Calculated properties

r²SCAN+U predicts that Mg2WO5 (P-1) (no spin) has a volume of 10.9 Å³/atom.

r²SCAN+rVV10 predicts that Mn3AlAs3 (P2_1/m) has a formation energy of -0.38 eV/atom.

r²SCAN+rVV10 gives V3Al (Cmcm) a density of 5.46 g/cm³ and a cohesive energy of 4.77 eV/atom.

r²SCAN predicts that GdAsO3 (Cm) has a formation energy of -2.48 eV/atom.

r²SCAN predicts that Cu3RuO5 (P2/m) (remark: the magnetic order is undecided) has a net magnetic moment of 0.00 μB/atom.

r²SCAN gives MnBe3 (P-4m2) a volume of 8.9 Å³/atom.

HSE06 predicts that AsSeS (C2/m) has a calculated band gap of 0.56 eV.

r²SCAN predicts that LiTlCd2FeS4 (P3m1) has a largest atomic moment of 3.29 μB, a magnetisation of 0.00 T and a lead of parallel spins over the best other order of -75.5 meV per magnetic atom.

r²SCAN+rVV10 gives NaLiBeS2 (P3m1) a density of 2.13 g/cm³, an energy above competing phases of 76 meV/atom and a cohesive energy of 3.83 eV/atom.

r²SCAN gives ordered Sr0.5Ca0.5O (Fd-3m) a density of 4.29 g/cm³ and a cohesive energy of 5.46 eV/atom.

r²SCAN+rVV10 predicts that a (110) slab of In2Ge2Te (I4_1/amd) has a surface energy of 0.65 J/m2.

r²SCAN+rVV10 gives In2GeSe5 (Pnma) a calculated band gap of 0.77 eV.

PBEsol gives Fe2CoRhAl4 (R-3m) a formation energy of -0.58 eV/atom.

r²SCAN predicts that Mg2BeSi3N6 (Pna2_1) has a net magnetic moment of 0.00 μB/atom.

r²SCAN+rVV10 predicts that Ti2SnO5 (P2_1) has a density of 4.82 g/cm³, an energy above competing phases of 51 meV/atom and a cohesive energy of 6.29 eV/atom.

r²SCAN predicts that NiGe4 (Pmm2) has a net magnetic moment of 0.00 μB/atom.

r²SCAN+rVV10 predicts that CoMo3Te4 (P-1) has a shear modulus of 27 GPa and a Young's modulus of 68 GPa.

r²SCAN predicts that Y2RuO6 (C2/c) has a calculated least direct gap of 0.95 eV.

r²SCAN+rVV10 gives SrY2F8 (C2/m) a density of 4.85 g/cm³, an energy above competing phases of 26 meV/atom and a cohesive energy of 6.07 eV/atom.

r²SCAN predicts that WMo2N6 (Pm) has a volume of 15.1 Å³/atom.

r²SCAN predicts that LuSc3O6 (R-3m) has a density of 5.62 g/cm³, an energy above competing phases of 218 meV/atom and a cohesive energy of 6.99 eV/atom.

r²SCAN predicts that Ta2NbC3 (Immm) has a logarithmic mean energy of the phonons that couple in r2SCAN of 21.7 meV, a London penetration depth without defects in r2SCAN of 36 nm, a coherence length without defects in r2SCAN of 57 nm, a spread of the superconducting gap over the Fermi surface in r2SCAN of 32 % and a product of λ and the phonons' mean square energy in r2SCAN of 1171 meV².

r²SCANh predicts that LiFe(SO4)F (C2/c) has a formation energy of -1.97 eV/atom.

r²SCAN predicts that BaSr5Zr6(BO3)12 (C2) has a net magnetic moment of 0.00 μB/atom.

r²SCAN+rVV10 predicts that Nb3InBi (I4/mmm) has a formation energy of 0.05 eV/atom.

r²SCAN predicts that LaYTiO5 (P2_1/c) has a volume of 14.4 Å³/atom.

r²SCAN+rVV10 gives CoRhZrTe6 (P21/m) (remark: the magnetic order is undecided) a largest atomic moment of 0.57 μB, a magnetisation of 0.02 T, a size of the spin polarisation at Fermi level of 38 % and a lead of parallel spins over the best other order of 0.0 meV per magnetic atom.

r²SCAN predicts that NbV5AuSn (Pmm2) (remark: the magnetic order is undecided) has a net magnetic moment of 0.14 μB/atom.

r²SCAN gives NiPt2 (Immm) a formation energy of -0.07 eV/atom.

r²SCAN predicts that Sr3ZrSe5 (C2/m) has a density of 4.42 g/cm³, an energy above competing phases of 45 meV/atom and a cohesive energy of 4.70 eV/atom.

r²SCAN+rVV10 gives FrCsPtSb2 (Cmcm) a formation energy of -0.59 eV/atom.

r²SCAN+rVV10 gives CuMg2InSe4 (Cm) a density of 4.48 g/cm³, an energy above competing phases of 45 meV/atom and a cohesive energy of 3.61 eV/atom.